Calculated properties

Within DFT-PBEsol, ordered In0.5Ga0.25Al0.25As0.5P0.5 (Pm) (4:4 superlattice) is found to have a density of 4.660 g/cm^3, an avg. NN distance r_NN of 2.452 angstrom, a cell parameter a of 5.773 angstrom, a lattice parameter b of 4.074 angstrom, a lattice parameter c of 16.31 angstrom and an interaxial angle β in the conventional cell of 90.01 °.
Within PBE+D3(BJ), ordered W0.5Mo0.5SeS (P-6m2) (2:2 superlattice) is found to have a density of 7.505 g/cm^3, an avg. NN distance r_NN of 2.469 angstrom, a cell parameter a of 3.214 angstrom, a lattice parameter c of 12.41 angstrom, a mean S–neighbor distance (3 nearest neighbors) of 2.414 angstrom and a mean Se–neighbor distance (3 nearest neighbors) of 2.525 angstrom.
Within DFT-PBEsol, MgHg2Se3 (C2) is found to have a density of 7.532 g/cm^3, an avg. NN distance r_NN of 2.547 angstrom, a cell parameter a of 7.170 angstrom, a lattice parameter b of 4.163 angstrom, a lattice parameter c of 9.849 angstrom and an interaxial angle β in the conventional cell of 96.61 °.
In the lab, NaCl (Fm-3m) shows a density of 2.163 g/cm³ (rocksalt, single crystal) and a = 5.64 Å (cubic). rock-salt NaCl (Fm-3m) was studied in DFT-r2SCAN, where its density equals 2.227 g/cm^3, its avg. NN distance r_NN equals 2.793 angstrom, its cell parameter a equals 5.586 angstrom and its mean Na–neighbor distance (6 nearest neighbors) equals 2.793 angstrom.
Within DFT-r2SCAN, ordered Ti2Al0.5In0.5N (P-3m1) (2:2 superlattice) is found to have a density of 5.466 g/cm^3, an avg. NN distance r_NN of 2.291 angstrom, a cell parameter a of 3.024 angstrom, a lattice parameter c of 27.71 angstrom, a mean In–neighbor distance (12 nearest neighbors) of 2.999 angstrom and a mean Al–neighbor distance (12 nearest neighbors) of 2.926 angstrom.
ZrSnSe2S2 (Cmmm) (1:1 superlattice) was studied in DFT-PBEsol, where its density equals 4.862 g/cm^3, its avg. NN distance r_NN equals 2.574 angstrom, its cell parameter a equals 8.595 angstrom, its lattice parameter b equals 8.977 angstrom, its lattice parameter c equals 3.824 angstrom and its mean S–neighbor distance (3 nearest neighbors) equals 2.566 angstrom.
Within DFT-r2SCAN, ordered Cs0.5Rb0.5Br (P4/mmm) (1:1 superlattice) is found to have a density of 4.155 g/cm^3, an avg. NN distance r_NN of 3.636 angstrom, a cell parameter a of 4.223 angstrom, a lattice parameter c of 8.476 angstrom, a mean Cs–neighbor distance (8 nearest neighbors) of 3.714 angstrom and a mean Rb–neighbor distance (8 nearest neighbors) of 3.610 angstrom.
In experiments on TiAl (L1_0, P4/mmm), the density is 3.89 g/cm³. TiAl (P4/mmm) (3:3 superlattice) was studied in DFT-PBEsol, where its density equals 3.805 g/cm^3, its avg. NN distance r_NN equals 2.799 angstrom, its cell parameter a equals 2.799 angstrom, its lattice parameter c equals 12.51 angstrom, its mean Al–neighbor distance (12 nearest neighbors) equals 2.859 angstrom and its mean Ti–neighbor distance (12 nearest neighbors) equals 2.839 angstrom.
ordered Mo3Si0.5Ge0.5 (Pm-3) (1:1 superlattice) was studied in DFT (LDA), where its density equals 9.766 g/cm^3, its avg. NN distance r_NN equals 2.492 angstrom, its cell parameter a equals 4.863 angstrom, its mean Ge–neighbor distance (12 nearest neighbors) equals 2.722 angstrom and its mean Si–neighbor distance (12 nearest neighbors) equals 2.715 angstrom.
In experiments on LaCl3 (P63/m), the density is 3.842 g/cm³ (hexagonal, 293 K) and a = 7.48, c = 4.38 Å (Y(OH)3 type). hexagonal LaCl3 was studied in DFT-r2SCAN, where its density equals 3.792 g/cm^3, its avg. NN distance r_NN equals 2.954 angstrom, its cell parameter a equals 7.531 angstrom, its lattice parameter c equals 4.374 angstrom and its mean Cl–neighbor distance (3 nearest neighbors) equals 2.959 angstrom.
Within PBE+D3(BJ), ordered ReS0.5Se1.25Te0.25 (P3m1) is found to have a density of 9.800 g/cm^3, an avg. NN distance r_NN of 2.496 angstrom, a cell parameter a of 3.195 angstrom, a lattice parameter c of 25.52 angstrom and a mean Re–neighbor distance (6 nearest neighbors) of 2.525 angstrom.
TiWCo4Al2 (P4/mmm) (2:2 superlattice) was studied in DFT-PBE, where its density equals 8.534 g/cm^3, its avg. NN distance r_NN equals 2.528 angstrom, its cell parameter a equals 4.162 angstrom, its lattice parameter c equals 11.71 angstrom, its mean Ti–neighbor distance (8 nearest neighbors) equals 2.554 angstrom and its mean W–neighbor distance (8 nearest neighbors) equals 2.535 angstrom.
ordered Cd2Mg0.5Zn0.5N2 (P4/mmm) (1:1 superlattice) was studied in DFT-PBEsol, where its density equals 6.715 g/cm^3, its avg. NN distance r_NN equals 2.094 angstrom, its cell parameter a equals 3.379 angstrom, its lattice parameter c equals 12.89 angstrom, its mean Zn–neighbor distance (2 nearest neighbors) equals 1.834 angstrom and its mean Mg–neighbor distance (2 nearest neighbors) equals 1.959 angstrom.
IrPd (Pmmn) (2 + 2 superlattice) was studied in DFT-PBEsol, where its density equals 17.39 g/cm^3, its avg. NN distance r_NN equals 2.656 angstrom, its cell parameter a equals 2.728 angstrom, its lattice parameter b equals 3.828 angstrom, its lattice parameter c equals 5.458 angstrom and its mean Pd–neighbor distance (12 nearest neighbors) equals 2.733 angstrom.
Within DFT-PBE, VS2 (I-42d) is found to have a density of 2.522 g/cm^3, an avg. NN distance r_NN of 2.214 angstrom, a cell parameter a of 5.525 angstrom, a lattice parameter c of 9.926 angstrom and a mean V–neighbor distance (4 nearest neighbors) of 2.214 angstrom.
ordered Ba0.5Sr0.5O2 (Amm2) (1:1 superlattice) was studied in DFT-PBEsol, where its density equals 4.181 g/cm^3, its avg. NN distance r_NN equals 1.837 angstrom, its cell parameter a equals 5.051 angstrom, its lattice parameter b equals 5.712 angstrom, its lattice parameter c equals 7.954 angstrom and its mean Sr–neighbor distance (8 nearest neighbors) equals 2.607 angstrom.
FeCoPdNi (R3m) was studied in DFT-PBE, where its density equals 9.324 g/cm^3, its avg. NN distance r_NN equals 2.520 angstrom, its cell parameter a equals 2.619 angstrom, its lattice parameter c equals 25.18 angstrom and its mean Pd–neighbor distance (12 nearest neighbors) equals 2.647 angstrom.
Within DFT-PBE, HfZrCN (P3m1) (1:1 superlattice) is found to have a density of 9.890 g/cm^3, an avg. NN distance r_NN of 2.305 angstrom, a cell parameter a of 3.217 angstrom, a lattice parameter c of 5.540 angstrom, a mean N–neighbor distance (6 nearest neighbors) of 2.332 angstrom and a mean C–neighbor distance (6 nearest neighbors) of 2.303 angstrom.
Within DFT-r2SCAN, HfSi2C3 (P6_3mc) is found to have a density of 6.186 g/cm^3, an avg. NN distance r_NN of 1.932 angstrom, a cell parameter a of 3.217 angstrom, a lattice parameter c of 16.21 angstrom and a mean Hf–neighbor distance (4 nearest neighbors) of 2.112 angstrom.
Within DFT-PBEsol, ordered Mg0.5Zn0.5O (P-4m2) (3:3 superlattice) is found to have a density of 4.252 g/cm^3, an avg. NN distance r_NN of 1.974 angstrom, a cell parameter a of 3.236 angstrom, a lattice parameter c of 13.61 angstrom, a mean Zn–neighbor distance (4 nearest neighbors) of 1.974 angstrom and a mean Mg–neighbor distance (4 nearest neighbors) of 1.978 angstrom.
CuGaSeS (I2_12_12_1) (3:3 superlattice) was studied in DFT-PBE, where its density equals 4.863 g/cm^3, its avg. NN distance r_NN equals 2.363 angstrom, its cell parameter a equals 5.516 angstrom, its lattice parameter b equals 5.528 angstrom, its lattice parameter c equals 32.83 angstrom and its mean Se–neighbor distance (4 nearest neighbors) equals 2.436 angstrom.
TaAsP (P2/m) (1:1 superlattice) was studied in DFT-PBE, where its density equals 9.223 g/cm^3, its avg. NN distance r_NN equals 2.538 angstrom, its cell parameter a equals 7.706 angstrom, its lattice parameter b equals 3.358 angstrom, its lattice parameter c equals 8.595 angstrom and its interaxial angle β in the conventional cell equals 111.7 °.
Within DFT-r2SCAN, In2GaAs3 (I-4m2) is found to have a density of 5.469 g/cm^3, an avg. NN distance r_NN of 2.561 angstrom, a cell parameter a of 4.217 angstrom, a lattice parameter c of 17.90 angstrom and a mean As–neighbor distance (4 nearest neighbors) of 2.584 angstrom.
Within DFT-PBEsol, ordered Ta1.5Nb1.5CN2 (Pmm2) (1:1 superlattice) is found to have a density of 11.51 g/cm^3, an avg. NN distance r_NN of 2.208 angstrom, a cell parameter a of 2.963 angstrom, a lattice parameter b of 8.562 angstrom, a lattice parameter c of 5.130 angstrom and a mean Nb–neighbor distance (6 nearest neighbors) of 2.235 angstrom.
Within DFT-PBEsol, Ba2AsPBr2 (Pc) (2:2 superlattice) is found to have a density of 4.628 g/cm^3, an avg. NN distance r_NN of 2.783 angstrom, a cell parameter a of 9.557 angstrom, a lattice parameter b of 4.863 angstrom, a lattice parameter c of 9.390 angstrom and an interaxial angle β in the conventional cell of 117.3 °.
HfTiMo2CN3 (P3m1) (1:1 superlattice) was studied in DFT-PBE, where its density equals 9.199 g/cm^3, its avg. NN distance r_NN equals 2.188 angstrom, its cell parameter a equals 2.946 angstrom, its lattice parameter c equals 11.35 angstrom, its mean Ti–neighbor distance (6 nearest neighbors) equals 2.168 angstrom and its mean Hf–neighbor distance (6 nearest neighbors) equals 2.296 angstrom.
Ag5CuIn2 (Pmm2) was studied in DFT-PBE, where its density equals 9.466 g/cm^3, its avg. NN distance r_NN equals 2.911 angstrom, its cell parameter a equals 4.764 angstrom, its lattice parameter b equals 5.927 angstrom, its lattice parameter c equals 5.172 angstrom and its mean In–neighbor distance (12 nearest neighbors) equals 2.962 angstrom.
Ag2Cu4SnAu (P3m1) (2 + 2 superlattice) was studied in DFT-PBEsol, where its density equals 10.58 g/cm^3, its avg. NN distance r_NN equals 2.592 angstrom, its cell parameter a equals 2.875 angstrom, its lattice parameter c equals 34.45 angstrom, its mean Au–neighbor distance (12 nearest neighbors) equals 2.833 angstrom and its mean Sn–neighbor distance (12 nearest neighbors) equals 2.913 angstrom.
Within DFT-PBE, Ti2SiPb (Pmmm) (remark: doubtful: the cell's symmetry or starting geometry may have kept it from a lower structure) is found to have a density of 7.515 g/cm^3, an avg. NN distance r_NN of 2.777 angstrom, a cell parameter a of 3.871 angstrom, a lattice parameter b of 3.982 angstrom, a lattice parameter c of 4.745 angstrom and a mean Pb–neighbor distance (12 nearest neighbors) of 2.979 angstrom.
YLuO3 (P-3m1) (2:2 superlattice) was studied in DFT-PBE, where its density equals 7.840 g/cm^3, its avg. NN distance r_NN equals 2.249 angstrom, its cell parameter a equals 3.618 angstrom, its lattice parameter c equals 11.65 angstrom, its mean Y–neighbor distance (7 nearest neighbors) equals 2.371 angstrom and its mean Lu–neighbor distance (7 nearest neighbors) equals 2.336 angstrom.
Mg3Sb2As2P2 (Cmm2) (1 + 1 superlattice) was studied in DFT-r2SCAN, where its density equals 3.647 g/cm^3, its avg. NN distance r_NN equals 2.651 angstrom, its cell parameter a equals 8.701 angstrom, its lattice parameter b equals 8.851 angstrom, its lattice parameter c equals 6.246 angstrom and its mean P–neighbor distance (5 nearest neighbors) equals 2.646 angstrom.
Al2Ga2P3N (Amm2) (1:1 superlattice) was studied in DFT (LDA), where its density equals 3.607 g/cm^3, its avg. NN distance r_NN equals 2.125 angstrom, its cell parameter a equals 3.672 angstrom, its lattice parameter b equals 7.368 angstrom, its lattice parameter c equals 10.22 angstrom and its mean nearest-neighbour (NN) separation for gallium equals 2.212 angstrom.